{"compound": "monoclinic EuLiAsS3", "space_group": "#14", "method": "r2SCAN", "bulk modulus B_0 [GPa]": 37}
{"compound": "monoclinic NbRb2I6", "space_group": "#12", "method": "r2SCAN+rVV10", "average Bader volume per Rb atom [Å3]": 30.6, "average Bader volume per Nb atom [Å3]": 15.1, "average Bader volume per I atom [Å3]": 48.1}
{"compound": "tetragonal Zn4Pd2Ni", "space_group": "#139", "method": "r2SCAN", "Ni 3d PDOS at E_F (states/eV/Ni atom)": 0.47, "Pd 4d PDOS at E_F (states/eV/Pd atom)": 0.19, "Zn 3d PDOS at E_F (states/eV/Zn atom)": 0.009}
{"compound": "tetragonal Co4FeTi3", "space_group": "#123", "method": "r2SCAN + spin-orbit coupling", "spin-only magnetisation [T]": 0.84}
{"compound": "orthorhombic Gd3Si2O8Br", "space_group": "#46", "method": "r2SCAN", "spacing between the uppermost valence band and the next one of like spin [eV]": 0.13}
{"compound": "orthorhombic Ni3Sc2Si2", "space_group": "#55", "method": "r2SCAN", "real part of the relative permittivity at 633 nm": 0.72, "Im(ε) at 633 nm": 24}
{"compound": "Ba3ScSb2O9", "space_group": "P-3m1", "method": "r2SCAN", "Sb NQCC (absolute value) [MHz]": 53.3, "highest ν_NQR(Sb) [MHz]": 16.0}
{"compound": "CrFeIr", "space_group": "P-6m2", "system": "193Ir Mössbauer spectrum", "method": "r2SCAN", "Ir isomer shift relative to Ir metal [mm/s]": 0.91}
{"compound": "monoclinic Mg2Ca7Sr2", "space_group": "#12", "method": "r2SCAN", "plasma energy ħω_p [eV]": 2.56, "rms electron group velocity at E_F [×10⁵ m/s]": 3.11, "ρλ [×10⁻¹⁶ Ω m²]": 25.4, "plasma frequency along the direction where it is lowest [eV]": 2.18, "maximum Drude plasma frequency [eV]": 2.83, "ρ × λ (best axis) [×10⁻¹⁶ Ω m²]": 21.6}
{"compound": "orthorhombic Zn3Ca2Ge", "space_group": "#69", "method": "r2SCAN", "bare Drude plasma energy [eV]": 3.30, "minimum unscreened plasma energy over polarizations [eV]": 3.08, "energy of the lowest-lying plasmon [eV]": 12.66, "Q_LSP (−ε′/ε″) at 633 nm": 0.22, "solar absorptivity of the opaque material [%]": 41, "VLT (10 nm film) [%]": 27}
{"compound": "orthorhombic UMnTe3", "space_group": "#63", "method": "r2SCAN+rVV10", "Mn 3d PDOS at E_F (states/eV/Mn atom)": 0.083, "U 6d PDOS at E_F (states/eV/U atom)": 0.13, "U 5f PDOS at E_F (states/eV/U atom)": 1.56, "Te 5s PDOS at E_F (states/eV/Te atom)": 0.007, "Te 5p PDOS at E_F (states/eV/Te atom)": 0.19}
{"compound": "tetragonal ZnHg3Se4", "space_group": "#121", "method": "r2SCAN+rVV10", "interband part of Im ε(ω) at a photon energy of 0.5 eV": 3.3, "interband part of Im ε(ω) at a photon energy of 0.75 eV": 3.1, "interband part of Im ε(ω) at a photon energy of 1 eV": 3.0, "interband part of Im ε(ω) at a photon energy of 1.25 eV": 3.1, "interband part of Im ε(ω) at a photon energy of 1.5 eV": 3.2, "interband part of Im ε(ω) at a photon energy of 2 eV": 4.0}
{"compound": "rhombohedral V3Tl2CsF12", "space_group": "#166", "method": "r2SCAN+U", "m_h (∥ ab) [m0]": 4.1}
{"compound": "monoclinic Sn4Zr2HfSb2", "space_group": "#5", "method": "r2SCAN", "product of resistivity and electron mean free path along the least favourable axis [×10⁻¹⁶ Ω m²]": 25.7}
{"compound": "Bi", "space_group": "C2/m", "method": "r2SCAN+rVV10", "average Bader charge of Bi [e]": 0.00}
{"compound": "orthorhombic AtI", "space_group": "#63", "method": "r2SCAN+rVV10", "At 6p orbital occupancy per atom": 4.9, "At 6p-band center vs. VBM (occupied states) [eV]": -1.75, "I 5p orbital occupancy per atom": 5.1, "I 5p-band center vs. VBM (occupied states) [eV]": -2.24}